{"formula": "magnesium cadmium zinc oxide MgCdZnO3", "sg": "Cm, #8", "case": "neutral Zn self-interstitial (Zn_i), 36-atom cell, from the pure elements", "xc": "PET-OMAD-S (machine-learned potential)", "E_form [eV]": 2.60}